Calculated properties

Q: What does DFT-r2SCAN give for BaGa₂Al₂ (I4/mmm)?
A: The ε″ (interband, 3 eV) is 18 and the ε″ (interband, 5 eV) is 5.4.

Q: What does DFT-r2SCAN give for MgCuAgGa (F-43m)?
A: The ε″ (interband, 3 eV) is 18 and the ε″ (interband, 5 eV) is 3.7.

Task: estimate the DFT-r2SCAN result for MgZn6Ga2 (Immm).
Answer: ε″ (interband, 3 eV) 9.1 and ε″ (interband, 5 eV) 1.6

Q: What does DFT-r2SCAN give for LuNiPb (P-62m)?
A: The ε″ (interband, 3 eV) is 22 and the ε″ (interband, 5 eV) is 7.9.

Q: What does DFT-r2SCAN give for La3PdZn2 (P4/mmm)?
A: The ε″ (interband, 0.5 eV) is 59, the ε″ (interband, 0.75 eV) is 50, the ε″ (interband, 1 eV) is 36, the ε″ (interband, 1.25 eV) is 25, the ε″ (interband, 1.5 eV) is 23 and the ε″ (interband, 2 eV) is 17.

Task: estimate the DFT-r2SCAN result for CaCuAs₂ (Pnma).
Answer: ε″ (interband, 3 eV) 12 and ε″ (interband, 5 eV) 8.3

Task: estimate the DFT-r2SCAN result for YIrGa₄ (Pmma).
Answer: ε″ (interband, 0.5 eV) 12, ε″ (interband, 0.75 eV) 18, ε″ (interband, 1 eV) 24, ε″ (interband, 1.25 eV) 29, ε″ (interband, 1.5 eV) 34 and ε″ (interband, 2 eV) 31

Q: What does DFT-r2SCAN give for Mg4IrPd3 (P4/mmm)?
A: The ε″ (interband, 3 eV) is 7.8 and the ε″ (interband, 5 eV) is 4.6.